Calculated properties

| formula | space group | system | theory | lowest optical phonon at the zone centre (negative if imaginary) [cm⁻¹] |
|---|---|---|---|---|
| NiO2 | - | two-dimensional structure, biaxially strained in plane by -1.5% | PBEsol | 509.0 |
| ordered Sn0.5Si0.5C | R3m | - | PET-OMAD-S (machine-learned potential) | 148.5 |
| wurtzite GaN | P63mc | -1% biaxial strain in the (0001) plane | PET-MAD-S 1.6 (machine-learned potential) | 140.4 |
| H2O2Zn | - | two-dimensional structure, biaxially strained in plane by +1% | PET-OMat-S (machine-learned potential) | 205.9 |
| Al3As2Sb | P3m1 | - | PET-OMAD-S+D3(BJ) (machine-learned potential) | 36.00 |
| cubic perovskite O3PbSn | Pm-3m | under an applied pressure of 6 GPa | SevenNet-l3i5 (machine-learned potential) | -103.3 |
| WSe3 | Imma | - | PET-OMAD-S (machine-learned potential) | -41.06 |
| brookite (O2Ti) | - | +3% biaxial (100) strain at constant perpendicular cell length | rigid-ion Morse (force field) | 136.5 |